compound	case	functional	remark	switching barrier [meV per 5-atom cell]
single-layer In2Se3 (α-In2Se3 prototype)	uniform polarization reversal at fixed lattice	LDA	not checked against measurements	37.84
Ga2S3 (monolayer, structure type α-In2Se3)	biaxially strained by +2%, homogeneous polarization reversal with the lattice clamped	LDA	not checked against measurements	107.80
In2S3 (monolayer, structure type α-In2Se3)	uniform polarization reversal at fixed lattice	r²SCAN	not checked against measurements	40.50